## wurtzite Al0.67Sc0.33N(0001) thin-film capacitor with its top and bottom Pt(111) electrodes shorted together, N = 8 cation planes, ordered alloy, minority cation in zigzag chains, fcc Pt strained to the film, abrupt monodomain model, Ti monolayer substituted for the interfacial electrode plane at the top, polarization directed toward the bottom interface
r2SCAN+rVV10 results
remark: not checked against measurements
average out-of-plane polar cation–anion displacement in the bulk: 0.50 Å

## pristine Ti(0001), C atom (in CHO2; bonded to H and 2 O, and to 2 Ti of the surface) of reacted HCOOH (split into CHO2 (on Ti) and H (on Ti)), surface coverage 0.84 nm⁻²
PBEsol ΔSCF on r2SCAN+rVV10 geometries results
remark: its lab check passed, but had no case like this; other products may be lower
BE(C 1s) relative to the Fermi edge with single-line experimental calibration: 286.97 eV

## polar Pca2₁ Hf0.5Zr0.5O2 containing Gd on 12.5% of cation sites together with compensating O-site vacancies on 3.12% of O sites, (001) film, in-plane biaxial strain 0%, a single quasi-random Hf14Zr14Gd4O62 configuration, best (lowest) unconstrained path found for reversing P in 32 f.u.
DFT-r2SCAN results
remark: not checked against measurements
transition-state energy for polarization switching, relative to the initial polar state: 68.1 meV per formula unit

## NF3 adsorbed on W(110), with half a layer of O in threefold hollows (2×1), coverage 0.88 per nm², intact
r2SCAN+rVV10 results
remark: not checked against measurements; at best metastable, as a reacted form is lower in r2SCAN+rVV10
binding energy to the surface (negative if bound): -0.29 eV

## a-InGaZnO (In:Ga:Zn = 2:1:3), O atom (neighbours Zn at 1.98 Å (which has 4 O), In at 2.05 Å (4 O), In at 2.22 Å (6 O); 2.28 Å from the defect) at an O vacancy (charge +2; the missing O was bonded to 3 In and 1 Zn; nearest metals Zn at 2.1 Å, In at 2.2 Å, In at 2.4 Å, In at 2.6 Å and In at 3.5 Å), spectral broadening 1 eV, measured ZnO peak used as the energy calibration standard
r2SCAN with half a core hole results
remark: such values missed their lab check; a learned potential made the glass; includes a lasting rearrangement of the glass
O K-edge absorption onset at a cross section of 0.25 Mb: 530.94 eV
centre of gravity of the oxygen K-edge X-ray absorption spectrum over 528–548 eV: 538.15 eV
photon energy of the 1st of 4 absorption maxima at the oxygen K edge: 532.3 eV
position of the 2nd of 4 oxygen K-edge absorption peaks: 534.4 eV
O K-edge absorption peak energy (3rd of 4 peaks): 539.8 eV
O K-edge NEXAFS peak position (4th of 4): 545.4 eV

## Te on S's site in free-standing monolayer MoSSe (Janus 2H)
rev-vdW-DF2 results
remark: not checked against measurements
formation energy in the 0 charge state from solid Te and α-S: 0.98 eV

## the gas-phase protolysis Pt(CH3)3Cp + HBr → Pt(CH3)2CpBr + CH4
transition-state theory with Eckart tunneling on r2SCAN-D4//ωB97X-D3(BJ) results
remark: the same calculation in ωB97M-V missed its lab check on rates
log₁₀ of the rate coefficient in cm³ molecule⁻¹ s⁻¹ at 100 °C in the high-pressure limit: -27.0
log₁₀ of the rate coefficient in cm³ molecule⁻¹ s⁻¹ at 200 °C in the high-pressure limit: -24.2
log₁₀ of the rate coefficient in cm³ molecule⁻¹ s⁻¹ at 300 °C in the high-pressure limit: -22.4
log₁₀ of the rate coefficient in cm³ molecule⁻¹ s⁻¹ at 400 °C in the high-pressure limit: -21.1

## a-InGaZnO4 (6.9 OH/nm²), band of the O-H stretch of weakly hydrogen-bonded OH bonded to two Zn (one mode per cell) at the reacting site after the step O-H* + TiCl4 → O-TiCl3* + HCl, in-plane cell area of 1.2 nm²
rev-vdW-DF2 results
remark: not checked against measurements; one small patch, and a learned potential made the glass; the product may have lower forms
IR band intensity per simulation cell (electric field along the surface normal): 22 km/mol

## one aluminum atom on an unsupported 1T-ZrS2 monolayer with two sulfur vacancies, one on each side, at the closest possible distance, at the highest point of the minimum-energy path through the sheet
r2SCAN+rVV10 results
closest Al–S distance: 2.57 Å

## slab of GaN with Si3N4-covered polar faces, Si atom (bonded to 4 N at 1.71 to 1.78 Å; 3.4 Å from the defect's centre; 3.2 Å into the amorphous Si3N4 from the interface at the N face (000-1) of GaN) at an N vacancy (charge +3; 4.0 Å into the amorphous Si3N4 from the interface at the N face (000-1) of GaN) in a stack
r2SCAN ΔSCF on HSE06 geometries results
remark: atoms' shifts narrowly missed their lab check; one small model of the interface; the frozen core made Si's shifts 12% too large in test molecules
ΔEB(Si 2p) referenced to the average line position inside the a-Si3N4 layer without the defect: 1.03 eV

## HZO (Pc), pair made of La incorporated on the Hf sublattice and a vacancy on the O sublattice (La_Hf–V_O), ordered alloy, lowest-energy configuration for each charge state
DFT-HSE06 results
remark: not checked against measurements
ΔE_form at ε_vol = -1.5% (hydrostatic), q = -1, EF at VBM: 206 meV
ΔE_form at ε_vol = +1.5% (hydrostatic), q = -1, EF at VBM: -203 meV
formation energy at -2% (001) biaxial strain relative to the unstrained crystal, charge state -1, Fermi level at the valence band maximum: 332 meV
formation energy at +2% (001) biaxial strain relative to the unstrained crystal, charge state -1, Fermi level at the valence band maximum: -341 meV
ΔEf (q = -1, EF = E_VBM) at -1% strain under uniaxial stress along [100]: 28 meV
ΔEf (q = -1, EF = E_VBM) at +1% strain under uniaxial stress along [100]: -32 meV

## c-indium(III) oxide, Tc incorporated on the In sublattice (Tc_In), charge +3, spin 1/2, on the In site with 6 O at a mean 2.19 Å, about C2 symmetry, nucleus: In with 6 O at 2.10 to 2.39 Å, 3.92 Å from the atom with the most spin, mean of 2 alike
DD-PBE0 on HSE06 geometries results
remark: the sign means little, as η is near 1
¹¹⁵In nuclear quadrupole coupling constant: -179 MHz

## gas-phase protolysis Rh(cod)Cp + HBr → Rh(cod)Br + CpH, cod: 1,5-cyclooctadiene
r2SCAN-D4//ωB97X-D3(BJ) results
remark: the same calculation in ωB97M-V missed its lab check on transition metals' reaction enthalpies
enthalpy change from reactants to products at 298 K: 57.9 kJ mol⁻¹

## O vacancy near the o-Hf0.5Zr0.5O2(100)/a-SiO2 interface, 1.8 Å into the amorphous SiO2 from interface 1, total charge 0, reaction: Si-Si + HF → Si-F + H-Si
r2SCAN + harmonic transition-state theory results
remark: one path at one site in one model; an end point may not be fully relaxed; may include a change elsewhere in the stack; only H's modes are counted; no tunnelling; not checked against measurements
forward H/D kinetic isotope effect at 125 °C: 3.1
forward H/D kinetic isotope effect at 400 °C: 2.1

## CH3CC adsorbed on Al-terminated D023-ZrAl3(110)
RPBE//rev-vdW-DF2 results
remark: the same calculation in rev-vdW-DF2 missed its lab check
formation energy ΔEf with respect to gaseous CH4 and H2: 4.47 eV

## rocksalt MgO with 12 Mg replaced by Be in a supercell of 16 formula units, zero-stress geometry in C2/m, lowest-energy atomic arrangement found, axes chosen so that apc ≤ bpc ≤ cpc
PBEsol on r2SCAN+rVV10 geometries results
remark: this method missed its lab check; the rock-salt cell is probably only metastable; the structure is a saddle, not a minimum
clamped-ion permittivity ε∞,a: 3.47
b-axis optical permittivity: 3.47
optical-frequency dielectric constant for E ∥ c: 3.49

## AlN(000-1):H, reaction GaCH3(g) + H* → GaH(CH3)* (insertion in a surface bond) at a surface N atom, fractional H surface coverage 0.75, slab supercell with 1.00 nm² surface area per side
r2SCAN+rVV10 results
d(Ga–N) at the TS (bond formed): 3.12 Å
d(Ga–H) at the TS (bond formed): 1.75 Å
d(N–H) at the TS (bond cleaved): 1.59 Å
lower bound on the size of the imaginary frequency along the reaction coordinate at the TS: 1015 cm⁻¹

## bare Ir(111) surface, band of the antisymmetric Ru-C stretch of CH bonded to two C and Ru (mixed with the skeletal bend at CH bonded to two C and Ru; the higher in wavenumber of 2 such; 3 modes per cell) at the reacting site after the step Ru(EtCp)2 → C14H17Ru* + H* (Ru(EtCp)2 dissociates at a C-H bond of an ethyl's CH3), in-plane cell area of 1.0 nm²
r2SCAN+rVV10 results
remark: not checked against measurements; the product may have lower forms
IR band intensity per simulation cell (electric field along the surface normal): 15 km/mol

## Cu diffusion along the coincidence interface of Ru(0001) with Ta-terminated WC-type TaN(0001), matched at 16:13 surface cells, rotated by 13.9°, TaN strained by 2.2% and 2.2%
DFT-PBEsol results
remark: the same calculation in r2SCAN missed its lab check; an idealized interface
energy of substitutional Cu relative to the lowest-energy Cu configuration there: 0.00 eV

## Ta(N(CH3)2)4(NH3)* → Ta(N(CH3)2)3(NH3)* + N(CH3)2* over N-terminated ε-TaN(10-11)
harmonic transition-state theory on rev-vdW-DF2 results
remark: this method missed its lab check on barriers
200 °C forward rate constant, log10(k/s⁻¹): 10.7
300 °C forward rate constant, log10(k/s⁻¹): 11.3
400 °C forward rate constant, log10(k/s⁻¹): 11.7
common logarithm of the rate constant of the back reaction in s⁻¹ per site, at 300 °C and unit coverages: -9.3

## amorphous ternary oxide containing gallium and zinc in a mole ratio of 2 to 1, Ga atom (bonded to 4 O at 1.79 to 1.89 Å) (the lower in coupling of 2 such), quenched sample no. 3, free of defects
LAK on r2SCAN geometries results
remark: such values missed their lab check; a learned potential made the glass; the sign means little, as η is near 1
⁷¹Ga quadrupole coupling C_Q (eQV_zz/h): -21.2 MHz

## pristine monoclinic HfO2(001), surface Hf atom (bonded to 6 O and H; 1.2 Å below the adsorbate-free surface's top heavy atom) beside intact adsorbed Si2H6, surface coverage 0.95 nm⁻²
r2SCAN on r2SCAN+rVV10 geometries results
remark: the surface is metastable, as it has a lower form; at best metastable, as a reacted form is lower; a bond of the surface opens
net Bader charge of the hafnium atom in the ground state: 2.59 e
QTAIM charge of Hf in the presence of the core hole, including the hole's charge: 2.72 e

## NbBr5(a) → NbBr4(a) + Br(a) on Si-terminated NbSi2(10-12) predosed to a coverage of 16.9 Nb atoms/nm², in-plane cell area 1.53 nm²
r2SCAN+rVV10//rev-vdW-DF2 results
remark: the same calculation in rev-vdW-DF2 missed its lab check on clean surfaces' barriers; the surface itself rearranges; counts from the reactant's rearranged layer; the layer is metastable; the clean surface was searched harder than the layer; only an estimate, as no saddle converged; the clean surface's value is doubtful; the top lies below the separated reactants or products
ΔΔE_TS (covered − clean, each vs. gas phase): -4.56 eV

## germanium telluride (R3m), polar rhombohedral phase, resolved shear on (01-1-1) in [10-11], other stresses zero
RPBE results
shear component of the Cauchy stress at an imposed shear strain of 1.4%: 0.23 GPa
shear component of the Cauchy stress at an imposed shear strain of 2.4%: 0.42 GPa
shear component of the Cauchy stress at an imposed shear strain of 3%: 0.51 GPa
shear component of the Cauchy stress at an imposed shear strain of 3.5%: 0.62 GPa
shear component of the Cauchy stress at an imposed shear strain of 4.4%: 0.67 GPa
shear component of the Cauchy stress at an imposed shear strain of 4.8%: 0.72 GPa